[HSE06-D3(BJ)//r²SCAN+rVV10] otherwise H-passivated Ge(001)-2×1 surface, reaction SiCl4(g) → SiCl3* + Cl* (dissociative adsorption) at the two atoms of one dimer (bare Ge and bare Ge), cell cross-section 2.56 nm² parallel to the surface (remark: not checked against measurements): ΔE_ads before reaction (negative if bound) = -0.62 eV, energy of the product relative to the separated reactants = -2.05 eV
[DFT (PBEsol)] α-cristobalite SiO2(101) surface with 4.9 single silanol groups per nm², band of the antisymmetric C-H stretch of CH3 bonded to In (4 modes per cell) at the reacting site after the step O-H* + InMe3 → O-InMe2* + CH4, cell covering 1.6 square nanometres (remark: not checked against measurements; the product may have lower forms): IR intensity per cell from the dynamic dipole normal to the surface = 3.6 km/mol
[transition-state theory on r²SCAN+rVV10] bare Cu(111), reaction Ru(dmbd)(CO)3 → Ru(dmbd)(CO)2* + CO* (Ru(dmbd)(CO)3 = tricarbonyl(2,3-dimethylbutadiene)ruthenium) at a full inhibitor layer of 3-hexyne (bound by hexyne → C6H9* + ½ H2; 2.7 per nm²), 1.48 nm² cell, gas at 10 Pa (remark: not checked against measurements; with estimated vibrations): Arrhenius activation energy of the surface reaction starting from the adsorbed state at 250 °C = 1.91 eV, log10 of the attempt frequency for reaction from the adsorbed state in s⁻¹ at 250 °C = 11.1, log10 of the rate constant from the adsorbed state in s⁻¹ at 250 °C = -7.3, log10 of the reverse rate constant in s⁻¹ at 250 °C = 2.5, log10 of the forward turnover frequency in s⁻¹ at 250 °C, neglecting the reverse reaction = -16.6
[optB88-vdW//rev-vdW-DF2] (CH3)2NNH2(a) → CH3N(CH3)NH(a) + H(a) on TiN(100)-N/Ti (remark: not checked against measurements): ΔE_rxn (species adsorbed separately) = 0.17 eV
[DFT (PBEsol)] MoSi2 (moly disilicide) (I4/mmm), randomly distributed substitutional Si on Mo sites, 3.2 defects per 100 lattice sites, i.e. 10% of the Mo sublattice: RMS atomic displacement from lattice sites = 0.10 Å, largest principal strain against the perfect crystal at equal volume (in any cell, uncertain by up to 2 points) = 0.6 %
[ωB97M-V//ωB97X-D3(BJ)] the gas-phase dissociative ionization e⁻ + ZnH(OtBu) → Zn(OtBu)⁺ + H + 2 e⁻ (remark: not checked against measurements): thermochemical threshold at 0 K = 11.50 eV
[hybrid DFT (HSE06)] substitutional defect C_S in an unsupported 2H-MoS2 sheet one monolayer thick (remark: not checked against measurements): formation energy when neutral (from graphite and α-S) = 3.99 eV
[r²SCAN+rVV10//rev-vdW-DF2] SiHF* → SiH* + F* on the Si-terminated Mo5Si3(110) surface (remark: the same calculation in rev-vdW-DF2 missed its lab check): ETS − EIS, with the adsorbed reactant as initial state = 0.87 eV
[DFT (r2SCAN)] O interstitial in 5:1:6 (In:Ga:Zn) amorphous In-Ga-Zn oxide, at a site where it rests at charge 0 as a peroxide ion, with O bonded to Zn at 2.05 Å, Zn at 2.16 Å, In at 2.22 Å, and O bonded to Zn at 1.94 Å, Zn at 2.24 Å, In at 2.32 Å, Zn at 2.46 Å (remark: a learned potential made the glass; not checked against measurements, and a related check on crystals missed; a single hole may be bound too weakly; one site in one model): acceptor level (0/-) below Ec = 0.25 eV, double acceptor level (-/2-) below Ec = 0.82 eV, acceptor ionization energy (0/-) = 0.77 eV, double acceptor level (-/2-) above Ev = 0.20 eV
[scalar-relativistic r²SCAN] isolated neutral Sr–Tl atom pair, lowest-energy electronic solution found, classical scattering integral over the repulsive part of the pair potential, Tl impact on Sr at rest, energy as E_lab (remark: not checked against measurements): elastic stopping cross section at 333 eV = 790 eV Å², elastic stopping cross section at 1000 eV = 1490 eV Å², elastic stopping cross section at 3333 eV = 2830 eV Å², elastic stopping cross section at 9998 eV = 4640 eV Å²
[ωB97M-V//ωB97X-D3(BJ)] gaseous SiMe2(OSiH3), name: dimethyl(siloxo)silicon: Si 3p component of the MO emptied upon vertical ionization = 55 %, Si 3s component of the MO emptied upon vertical ionization = 14 %, O 2p component of the MO emptied upon vertical ionization = 8 %, C 2p component of the MO emptied upon vertical ionization = 8 %, H 1s component of the MO emptied upon vertical ionization = 8 %, proportion of the orbital vacated on vertical ionisation lying outside the occupied shells of the free atoms = 5 %
[CCSD(T)//ωB97X-D3(BJ)] gaseous CrO2H2, name: dihydridodioxochromium (remark: not checked against measurements; spin-contaminated): first vertical ionization energy = 12.46 eV
[rev-vdW-DF2] Sn in place of one Mo atom 0.7 Å below the stepped Mo(321) surface (remark: run without spin, though it may be magnetic): perpendicular height of tin measured from the outermost atoms of the clean surface = -0.12 Å, off-center displacement of Sn = 0.65 Å, distance between Sn and the closest Mo atom = 2.80 Å, AIM atomic charge q_Sn = -0.14 e, greatest distance moved by a host atom = 0.10 Å
[transition-state theory on rev-vdW-DF2//r²SCAN+rVV10] clean W(110) surface, HfCl4 adsorbed on a full inhibitor layer of ethanethiol (bound by EtSH → C2H5S* + ½ H2; 6.1 per nm²), 1.48 nm² surface unit cell, gas-phase pressure of 10 Pa (remark: not checked against measurements; with estimated vibrations): log₁₀ of the equilibrium fractional surface coverage of the undissociated molecule at 250 °C, reactions excluded = -11.0
[rev-vdW-DF2 on r²SCAN+rVV10 geometries] hydrogenated amorphous silicon carbon nitride (SiCN:H) with 21 at.% H (model composition Si46N32C26H28), one Ne atom, one cell's bottleneck, ring composition 6 Si, 3 C, 3 N, center 1.47 Å from the nearest unperturbed host atom, shortest guest–host distance 1.87 Å (Ne–H) (remark: not checked against measurements; the glass is a bond-switching model): permeation barrier (highest point on the lowest-barrier path through the glass, relative to the free gas) = 2.05 eV, diffusion barrier (highest point on the lowest-barrier path through the glass, relative to the lowest-energy site) = 2.10 eV
[DFT (r2SCAN)] Mg/Ge co-substituted wurtzite GaN with cation-site fractions of 12.5% Mg and 12.5% Ge, no applied stress, one SQS realization with cell contents Ga36Mg6Ge6N48 (remark: not checked against measurements): a-axis lattice constant = 3.200 Å, lattice parameter c = 5.193 Å
[r²SCAN on HSE06 geometries] monoclinic hafnium(IV) oxide, Cr substitutional on Hf (Cr_Hf), charge +2, spin 1, about C1 symmetry, nucleus: O with 1 Cr at 1.76 Å and 2 Hf at 2.16 to 2.19 Å, 1.76 Å from the atom with the most spin (remark: a lower, rearranged state exists; in a test radical the isotropic part was over 25% off the all-electron value): ¹⁷O Fermi contact term = -0.92 MHz, ¹⁷O dipolar hyperfine coupling T (A∥ = a_iso + 2T) = -6.22 MHz
[rev-vdW-DF2] N adsorption on bare β-Mo2N(001), coverage of 0.69 × 10¹⁴ cm⁻² (remark: the same calculation in r2SCAN+rVV10 missed its lab check; the surface is metastable, as it has a lower form): electronic adsorption energy ΔE_ads, exothermic negative = -6.31 eV, adsorption energy E_ads, with ½ E(N2) as the adsorbate reference = -1.15 eV
[ωB97X-D3(BJ)] gaseous Al(OMe)2, name: dimethoxoaluminium: Hirshfeld atomic charge of Al = 0.51 e, lowest Hirshfeld group charge among the methoxy ligands = -0.26 e, max q_Hirshfeld(OMe ligand) = -0.25 e, Hirshfeld spin population ρ_spin(Al) = 0.85, minimum spin population on one MeO ligand (Hirshfeld) = 0.06, highest Hirshfeld spin population among the individual methoxo ligands = 0.10
[r²SCAN+rVV10//PBE0-D3(BJ)] gas-phase reaction RuOF → RuF + O (remark: not checked against measurements; a ground state's spin is unsure; spin-orbit coupling is treated only roughly): heat of reaction, ΔH, at 298 K = 540.9 kJ/mol
[optB88-vdW//rev-vdW-DF2] CN adlayer on the Ni/Si-terminated NiSi(010) surface (b < a < c), 1.16 nm² of surface per periodic cell (remark: not checked against measurements): adlayer energy of formation normalized per adsorbate, 0.9 adsorbates per nm², reference gases CH4, NH3 and H2 = 1.97 eV, adlayer energy of formation normalized per adsorbate, 5.2 adsorbates per nm², reference gases CH4, NH3 and H2 = 2.03 eV, adlayer energy of formation normalized per adsorbate, 6.9 adsorbates per nm², reference gases CH4, NH3 and H2 = 2.19 eV, adlayer energy of formation normalized per adsorbate, 7.8 adsorbates per nm², reference gases CH4, NH3 and H2 = 2.34 eV
[LAK on r²SCAN geometries] a-InGaZnO (In:Ga:Zn = 2:1:1), In atom (bonded to 6 O at 2.11 to 2.44 Å) (the lower in coupling of 2 such), sample 4, generated by quenching, no defect introduced (remark: such values missed their lab check, which had only other elements; a learned potential made the glass): ¹¹⁵In quadrupolar coupling constant C_Q = -154 MHz
[PBEsol + Boltzmann transport] Cu3Au-type HfIr3 (remark: the same calculation in r2SCAN missed its lab check): electron mean free path at 295 K, ρλ/ρph = 7.36 nm, electronic mean free path at 295 K, weighted by contribution to the current = 9.66 nm
[ωB97M-V//ωB97X-D3(BJ)] gas-phase dissociative ionization e⁻ + Ru(allyl)Cl(CO)3 → Ru(allyl)Cl(CO)2⁺ + CO + 2 e⁻ (remark: not checked against measurements): thermochemical threshold at 0 K = 9.63 eV